| Crystal | Space group | System | Functional | Lowest zone-center optical phonon frequency (negative if imaginary) [cm⁻¹] |
|---|---|---|---|---|
| c-boron phosphide | - | -3% uniaxial strain along [110], other dimensions held | DFT (PBE) | 808.5 |
| WMoN2 | Pmm2 | +1.5% uniaxial strain along [010] | r2SCAN meta-GGA | 87.92 |